compound  space group  case  method  computed Eg (direct) [eV]  experiment
2H-SiC  P63mc  -  GW (G0W0@LDA)  4.974  SiC (3C, F-43m): smallest direct gap = 6.0 eV (298 K)
GaBCO  -  sheet  DFT-PBE  1.432  -